According to r²SCAN on HSE06 geometries, a Cu–In defect pair (Cu_{i}–In_{Hf}) in monoclinic hafnium(IV) oxide (charge -1, spin 1/2, about C1 symmetry, nucleus: Hf with 7 O at 2.08 to 2.30 Å and 1 Cu at 2.58 Å, 2.58 Å from the atom with the most spin) (remark: hardly checked against measurements for such a metal; this charge is never the stable one; the orbital term is left out, and may be large; the isotropic part lacks core polarization) has an A_iso(¹⁷⁷Hf) of 32.2 MHz and a dipolar ¹⁷⁷Hf hyperfine coupling constant T (A∥ = a_iso + 2T) of 7.97 MHz.